Formula; Symmetry; System; Method; Remark; Result
InAl4SbAs4; R3m, rhombohedral; (11-20) biaxial strain, ε = +0.5%; r2SCAN; -; "E_strained − E_unstrained 0.552 meV/atom; ⟨σ_∥⟩ (tension positive) 0.698 GPa"
SnGeSi4; I-4m2, tetragonal; -2.25% (001) biaxial strain, out-of-plane dimension fixed; PBEsol; -; "E_strained − E_unstrained 13.81 meV/atom; ⟨σ_∥⟩ (tension positive) -4.498 GPa"
InAl3N4; Amm2, orthorhombic; (001) biaxial strain, ε = -1.5%; PET-OMAD-S (machine-learned potential); -; "E_strained − E_unstrained 3.850 meV/atom; ⟨σ_∥⟩ (tension positive) -3.561 GPa"
Ag2ZnSnS4; I-42m, tetragonal; (001) biaxial strain, ε = +1%; BEEF-vdW; -; "E_strained − E_unstrained 0.726 meV/atom; ⟨σ_∥⟩ (tension positive) 0.514 GPa"
CaNiF6; R-3, rhombohedral; uniaxially strained by +3% along [1-100]; PBEsol; -; "E_strained − E_unstrained 0.769 meV/atom; σ (uniaxial, tension positive) 0.629 GPa"
zinc-blende BP; F-43m, cubic; (111) biaxial strain, ε = -2.4%; SOGGA; -; "E_strained − E_unstrained 20.23 meV/atom; ⟨σ_∥⟩ (tension positive) -12.16 GPa"
In5As2Sb3; R3m, rhombohedral; (11-20) biaxial strain, ε = +1.5%; r2SCAN; -; "E_strained − E_unstrained 4.045 meV/atom; ⟨σ_∥⟩ (tension positive) 1.355 GPa"
GaAl4P5; I-4, tetragonal; (001) biaxial strain, ε = -0.8%; r2SCAN; -; "E_strained − E_unstrained 1.203 meV/atom; ⟨σ_∥⟩ (tension positive) -1.165 GPa"
Li2PtO3; C2/m; +0.75% uniaxial strain along [100]; PBEsol; -; "E_strained − E_unstrained 0.263 meV/atom; σ (uniaxial, tension positive) 1.208 GPa"
In4AlAs4Sb; R3m, rhombohedral; +2.25% [1-100]/[11-20] shear strain; PBEsol; -; "E_strained − E_unstrained 1.305 meV/atom; shearing stress (τ) 0.665 GPa"
InAl3P2As2; Amm2, orthorhombic; uniaxially strained by +2.4% along [100]; GFN1-xTB (tight binding); -; "E_strained − E_unstrained 2.945 meV/atom; σ (uniaxial, tension positive) 1.713 GPa"
Th2NAsO; P3m1, trigonal; +1.5% (0001) biaxial strain, out-of-plane dimension fixed; PET-MAD-S 1.6 (machine-learned potential); -; "E_strained − E_unstrained 7.180 meV/atom; ⟨σ_∥⟩ (tension positive) 3.720 GPa"
SnSb2S2Te2; R3m; +2.4% uniaxial strain along [1-100]; LDA; -; "E_strained − E_unstrained 2.827 meV/atom; σ (uniaxial, tension positive) 1.440 GPa"
CuPt4; I4/m, tetragonal; (001) biaxial strain, ε = -1.6%; MEAM (force field); -; "E_strained − E_unstrained 4.898 meV/atom; ⟨σ_∥⟩ (tension positive) -3.463 GPa"
cubic CdO2; -; (110) biaxial strain, ε = -2.4%; PET-OMAD-S (machine-learned potential); -; "E_strained − E_unstrained 7.030 meV/atom; ⟨σ_∥⟩ (tension positive) -3.714 GPa"
NaGaAs; C2/m; -3% biaxial strain in the (001) plane; BEEF-vdW; -; "E_strained − E_unstrained 10.23 meV/atom; ⟨σ_∥⟩ (tension positive) -2.189 GPa"
BaCaAg2As2; P-3m1, trigonal; (11-20) biaxial strain, ε = -1%; BEEF-vdW; -; "E_strained − E_unstrained 1.421 meV/atom; ⟨σ_∥⟩ (tension positive) -0.874 GPa"
L12 Pd3Sn; Pm-3m, cubic; +3.6% (001) biaxial strain, out-of-plane dimension fixed; vdW-DF2; -; "E_strained − E_unstrained 29.07 meV/atom; ⟨σ_∥⟩ (tension positive) 6.505 GPa"
CuSiO3; Pmma, orthorhombic; (001) biaxial strain, ε = +1%; SevenNet-0+D3(BJ) (machine-learned potential); not the ground state; "E_strained − E_unstrained 1.007 meV/atom; ⟨σ_∥⟩ (tension positive) 1.415 GPa"
Hf2SnS3Se3; P3m1; -1.5% biaxial strain in the (0001) plane; r2SCAN+D3(BJ); -; "E_strained − E_unstrained 5.505 meV/atom; ⟨σ_∥⟩ (tension positive) -2.513 GPa"
CoPd3; P4/mmm, tetragonal; +2% (001) biaxial strain, out-of-plane dimension fixed; r2SCAN; doubtful; E_strained − E_unstrained 15.30 meV/atom
Tl3VSe4; I-43m, cubic; (111) biaxial strain, ε = +1.5%; PET-OMAD-S (machine-learned potential); -; "E_strained − E_unstrained 0.068 meV/atom; ⟨σ_∥⟩ (tension positive) 0.144 GPa"
MgS; P42/mnm, tetragonal; +2% (110) biaxial strain, out-of-plane dimension fixed; PBEsol; -; "E_strained − E_unstrained 7.417 meV/atom; ⟨σ_∥⟩ (tension positive) 2.439 GPa"
InAl2P3; Imm2; +1.2% biaxial strain in the (001) plane; GFN1-xTB (tight binding); -; "E_strained − E_unstrained 1.848 meV/atom; ⟨σ_∥⟩ (tension positive) 1.069 GPa"